| Compound | Symmetry | Case | Method | net magnetization [μB/atom] | measured |
|---|---|---|---|---|---|
| CoPt2 | I41/amd | spins ferromagnetic | PBEsol | 0.83 | - |
| Fe2Co5Ni | I4/mmm | - | r2SCAN | 1.91 | - |
| awaruite (Ni₃Fe) | - | +3% biaxial strain in the (111) plane | PBEsol+SOC | 1.19 | unstrained Fe0.25Ni0.75 (Pm-3m): saturation moment per atom 1.22 μB (single crystal, 300 K, atomically ordered, volume magnetization) |
| TiFe2In | P4/mmm | - | LDA | 0.23 | - |